r²SCAN gives a neutral Sr interstitial in Sr4PtPd5P6 (space group Immm) (32-atom cell) a largest shift of a host atom of 1.770 Å.

r²SCAN gives the neutral point defect V_Ti (site 3 of 3) in hexagonal Ti7Co3 (space group P6_3mc, hexagonal) (40 atoms per supercell) a largest shift of a host atom of 1.091 Å.